formula, system, functional, remark, result
surface decomposition of CHNH* to CNH* + H* on the Si termination of NbSi2(10-12), -, RPBE//rev-vdW-DF2, not checked against measurements, reaction energy (each species adsorbed separately) -0.04 eV
methylated silica glass (SiCOH) with three Si atoms per methyl group (simulation cell Si30C10O55H30), "reaction Si-CH3 + NH3 → Si-NH2 + CH4 of one molecule with one Si-CH3 bond, a single typical 1.83 Å bond between the attacked Si (bound to 3 O, 1 C) and the leaving C (bound to 3 H, 1 Si, angles to the bond 110°, 111°, 111°)", PBE0-D3(BJ) on r²SCAN+rVV10 geometries, the same calculation in r2SCAN+rVV10 missed its lab check on reaction energies; the glass is a bond-switching model, "reaction energy (from the free gas and the empty glass, with the by-product removed to the gas, negative if favourable) -0.59 eV"
clean Si(001)-(2×1), "reaction InCl3(g) → InCl2* + Cl* (dissociative adsorption; the two halves go to neighbouring atoms of two dimers in one row) at whichever two nearby dimer atoms give the lowest path (bare Si and bare Si), A = 2.36 nm² per surface cell", HSE06-D3(BJ)//r²SCAN+rVV10, "not checked against measurements; a state with two lone dangling bonds may have a lower, spin-polarized form; other bonds change too; the path was followed in a higher electronic state", reaction energy (from the separated reactants to the product) -3.79 eV
clean ruthenium (0001) surface, "reaction [CH3O3S]* + HfCl4 → Cl* + [CH3O3S]HfCl3* at a full inhibitor layer of methanesulfonic acid (bound by MeSO3H → CH3SO3* + ½ H2; 5.7 per nm²), less one molecule per cell,, A = 1.57 nm² per cell", r²SCAN+rVV10, not checked against measurements, reaction energy (from the separated reactants to the adsorbed products) -1.96 eV
RhCl(CO)2* + Si* → Rh(CO)2* + SiCl* on Rh(211), -, RPBE//rev-vdW-DF2, this method puts whole depositions too far uphill, reaction energy (each species adsorbed separately) -0.43 eV
"hydroxylated monoclinic ZrO2(-111), with 4.5 bridging OH per nm²", "reaction [C4H9S]* + MoCl5 → Cl* + [C4H9S]MoCl4 at a full inhibitor layer of butanethiol (bound by BuSH + OH* → C4H9S* + H2O; 3.0 per nm²), less one molecule per cell,, 1.33 nm² cell", r²SCAN+rVV10, not checked against measurements; in the adsorbed product the ligand only bridges to the surface, reaction energy (from the separated reactants to the adsorbed products) -2.18 eV
reaction SiI3CH3* → SiI2CH3* + I* on Si-terminated ZrSi2(021) (axes c < a < b), -, rev-vdW-DF2, not checked against measurements, reaction energy (each species adsorbed separately) -1.77 eV
ALD surface step Ti(CH3)I3* + H* → TiI3* + CH4* on the Al-terminated γ-TiAl(110) slab, -, r²SCAN+rVV10//rev-vdW-DF2, this method puts whole depositions too far uphill; the slab's lower magnetic state isn't used, reaction energy (each species adsorbed separately) 0.15 eV
amorphous SiO2 with 4.1 OH per 100 Å² of surface, "reaction [C2H3O2]* + MoOF4 → F* + [C2H3O2]MoOF3 at a full inhibitor layer of acetic acid (bound by AcOH + OH* → C2H3O2* + H2O; 3.4 per nm²), A = 1.45 nm² per cell", optB88-vdW//r²SCAN+rVV10, not checked against measurements; one patch of a glass that a learned potential made; the slab has a lower form, reaction energy (from the separated reactants to the adsorbed products) -1.25 eV; reaction energy (from the separated reactants to the separated products) -0.10 eV
SiCl* + H* → HCl* + Si* step on the Si-terminated (111) facet of NiSi2, -, r²SCAN+rVV10//rev-vdW-DF2, not checked against measurements, reaction energy (each species adsorbed separately) 1.04 eV
amorphous TiO2 with 4.1 OH per 100 Å² of surface, "reaction [C4H9S]* + MoCl5 → Cl* + [C4H9S]MoCl4 at a full inhibitor layer of butanethiol (bound by BuSH + OH* → C4H9S* + H2O; 2.7 per nm²), less one molecule per cell,, A = 1.46 nm² per cell", r²SCAN+rVV10, not checked against measurements; in the adsorbed product the ligand only bridges to the surface; one patch of a glass that a learned potential made, reaction energy (from the separated reactants to the adsorbed products) -1.45 eV
bare Cu(111), "reaction C2H5S* + H2 → EtSH + H* at a full inhibitor layer of ethanethiol (bound by EtSH → C2H5S* + ½ H2; 6.1 per nm²), 1.48 nm² cell", optB88-vdW//r²SCAN+rVV10, r2SCAN+rVV10 missed its lab check on layers' densities and losses, reaction energy (from the separated reactants to the adsorbed products) 0.48 eV; reaction energy (from the separated reactants to the separated products) 1.14 eV; desorption energy of the gaseous product 0.66 eV
clean Si(001)-(2×1) apart from the reaction site, "reaction BH2* → BH* + H* (decomposition of an adsorbed fragment; the group's H moves to a surface Si atom that is three or more bonds from its site, and its B atom bonds to a surface Ge atom that is bonded to its site) at the two atoms of one dimer (Ge-BH2 and Ge-H), A = 2.36 nm² per surface cell", rev-vdW-DF2//r²SCAN+rVV10, not checked against measurements; the surface rearranged as it relaxed, "reaction energy (to the product, at the best site found) -0.81 eV"
"H-transfer step from adsorbed SiH2Cl2 to the W(110) surface, SiH2Cl2* → SiHCl2* + H*", -, r²SCAN+rVV10//rev-vdW-DF2, not checked against measurements, reaction energy (each species adsorbed separately) -0.22 eV
CHCHC* → C2H2* + C* on the Mo/N-terminated β-Mo2N(001) surface, -, optB88-vdW//rev-vdW-DF2, not checked against measurements, reaction energy (each species adsorbed separately) -0.98 eV
"loss of one Cl atom from adsorbed Al(CH3)ClI to the surface, forming Al(CH3)I* and Cl*, on Al-terminated CuAl2(001) (θ phase)", -, rev-vdW-DF2, this method puts whole depositions too far uphill, reaction energy (each species adsorbed separately) 0.13 eV
reaction Mo(CH2CHCH2)Cp(CO)* → Mo(CH2CHCH2)(CO)* + (Cp)* on Mo(321), -, r²SCAN+rVV10//rev-vdW-DF2, this method puts whole depositions too far uphill, reaction energy (each species adsorbed separately) -0.79 eV
otherwise chlorine-covered germanium (001)-(2×1) surface, "reaction H* + H* → H2(g) (recombinative desorption) at the two atoms of one dimer (Ge-H and Sn-H), A = 2.56 nm² per surface cell", HSE06-D3(BJ)//r²SCAN+rVV10 with a ωB97M-V cluster correction, not checked against measurements; the surface rearranged as it relaxed, "reaction energy (to the separated products) 1.11 eV; reaction energy (to the adsorbed products, before desorption) 0.92 eV; desorption energy of the gaseous product 0.18 eV"
CHCHCHCHC(CH)O* + O* → CHCHCHCHC(C)O* + OH* on Ir(211), -, RPBE//rev-vdW-DF2, not checked against measurements, reaction energy (each species adsorbed separately) -0.04 eV
Si52N56H16 model of Si-rich a-SiN:H with 13% hydrogen content, "reaction Si-N + H2 → Si-H + H-N of one molecule with one Si-N bond, attack at the Si of one SiN4 unit, 1.75 Å bond taken as typical, leaving N shared by 3 Si at 125° and 127° to this bond", PBE0-D3(BJ) on r²SCAN+rVV10 geometries, the same calculation in r2SCAN+rVV10 missed its lab check on reaction energies; the glass is a bond-switching model, "reaction energy (from the free gas and the empty glass, negative if favourable) 1.02 eV"
the reaction AlCl3* → AlCl2* + Cl* on Al/Ni-terminated NiAl(110), -, RPBE//rev-vdW-DF2, this method puts whole depositions too far uphill, reaction energy (each species adsorbed separately) 0.35 eV
surface reaction MoCl5* + Si* → MoCl4* + SiCl* on the Si-terminated (112) surface of tetragonal MoSi2, -, optB88-vdW//rev-vdW-DF2, this method puts whole depositions too far uphill; the surface itself rearranges, reaction energy (each species adsorbed separately) 0.03 eV
reaction Al(EtCp)Cl* → Al(EtCp)* + Cl* on Al/Co-terminated CoAl(110), -, r²SCAN+rVV10//rev-vdW-DF2, this method puts whole depositions too far uphill; the slab's lower magnetic state isn't used, reaction energy (each species adsorbed separately) 0.31 eV
porous organosilicate glass (SiCOH) with two methyl groups to three Si (modelled as Si27C18O45H54), "reaction Si-CH3 + HF → Si-F + CH4 of one molecule with one Si-CH3 bond, at one 1.83 Å bond picked as typical, with the attacked Si bonded to 3 O and 1 C, and the leaving C to 3 H and 1 Si at angles of 110°, 110° and 112° to the bond", rev-vdW-DF2 on r²SCAN+rVV10 geometries, the same calculation in r2SCAN+rVV10 missed its lab check on reaction energies; the glass is a bond-switching model, "reaction energy (from the free gas and the empty glass, with the by-product removed to the gas, negative if favourable) -1.42 eV"
the reaction iPr-dad* → CH3CH(CH3)NCHCNCH(CH3)CH3* + H* on Co/Si-terminated CoSi(100), "iPr-dad: 1,4-diisopropyl-1,4-diazabutadiene", r²SCAN+rVV10//rev-vdW-DF2, not checked against measurements; the energy of spin polarization is rev-vdW-DF2's; the slab's lower magnetic state isn't used, reaction energy (each species adsorbed separately) -0.30 eV
β-Si3N4(0001) with 6.0 NH2 and 6.0 NH per nm², "reaction N-H* + N-SiH(NMe2)2* → (N)2SiH(NMe2)* + HNMe2 (later ligand exchange; following N-H* + SiH(NMe2)3 → N-SiH(NMe2)2* + HNMe2; the grafted Si is bonded to one NH of the surface), 1.50 nm² cell", ωB97M-V//r²SCAN+rVV10, not checked against measurements; may be largely strain, "reaction energy (to the separated products) 1.39 eV; reaction energy (to the adsorbed products, before desorption) 1.10 eV; desorption energy of the gaseous product 0.29 eV"
the reaction MoH2* → MoH* + H* on Si-terminated Mo3Si(110), -, RPBE//rev-vdW-DF2, this method puts whole depositions too far uphill, reaction energy (each species adsorbed separately) 0.24 eV
otherwise clean AlN(10-10), "reaction In(CH3)3(g) + NH2* → NH(In(CH3)2)* + CH4(g) (exchange with a surface group; the two bonds swap partners) at a surface Al atom, a neighbouring N bears H, 1.23 nm² cell", RPBE//r²SCAN+rVV10, not checked against measurements; other bonds change too; the reference surface relaxed to a lower form; the surface rearranged as it relaxed, "reaction energy (from the separated reactants to the separated products) -0.80 eV; reaction energy (from the separated reactants to the adsorbed products, before desorption) -0.71 eV; desorption energy of the gaseous product -0.09 eV"
amine-functionalized monoclinic HfO2(001) bearing 3.8 bridging NH2 and 3.8 bridging OH groups per square nanometer, "reaction NH2* + aniline → NHPh* + NH3, A = 1.06 nm² per cell", HSE06-D3(BJ)//r²SCAN+rVV10, not checked against measurements; the slab has a lower form, reaction energy (from the separated reactants to the adsorbed products) -0.30 eV; reaction energy (from the separated reactants to the separated products) 0.00 eV; desorption energy of the gaseous product 0.29 eV
amorphous Al2O3 with 7.2 OH per 100 Å² of surface, "reaction OH* + PhPO3H2 → C6H6O3P* + H2O (PhPO3H2 = phenylphosphonic acid), A = 1.11 nm² per cell", ωB97M-V//r²SCAN+rVV10, not checked against measurements; one patch of a glass that a learned potential made; the slab has a lower form, reaction energy (from the separated reactants to the adsorbed products) -2.45 eV; reaction energy (from the separated reactants to the separated products) -1.37 eV; desorption energy of the gaseous product 1.07 eV
reaction Ru(Me-amd)(CO)* → Ru(Me-amd)* + CO* on Ru/Si-terminated CsCl-type RuSi(110), "Me-amd: N,N'-dimethylacetamidinate", rev-vdW-DF2, this method puts whole depositions too far uphill, reaction energy (each species adsorbed separately) 0.66 eV
"amorphous WO3 slab with a surface OH density of 4.1 per nm², modeling the native oxide on tungsten", "reaction Hf(NMe2)4 → Hf(NMe2)3* + NMe2* (Hf(NMe2)4 = tetrakis(dimethylamido)hafnium), A = 1.46 nm² per cell", optB88-vdW//r²SCAN+rVV10, not checked against measurements; one patch of a glass that a learned potential made, reaction energy (from the separated reactants to the adsorbed products) -2.22 eV